DFT results

crystal; system; method; remark; total number of ruptured back bonds in the cell
rutile GeO2 with 0.9 substitutions per nm² (2 Br for one O) on its originally clean (110) facet; surface area of 1.07 nm² per cell; r²SCAN+rVV10; sensitive to the slab's thickness; 0
ZrN(100) slab, initially bare, with O surface coverage of 7.2 atoms per square nanometre; surface area of 0.84 nm² per cell; r²SCAN+rVV10; "a rebuilt layer, which a real surface needn't reach; the slab may be too thin"; 12
α-quartz SiO2(10-10) with 7.6 vicinal silanols per nm², after replacing 2.3 OH per nm² by Cl; 1.31 nm² cell; r²SCAN+rVV10; -; 0
fluorinated bixbyite Y2O3(111), with 3.1 bridging F per nm², after adsorbing 1.0 HF per nm²; 1.94 nm² cell; r²SCAN+rVV10; -; 0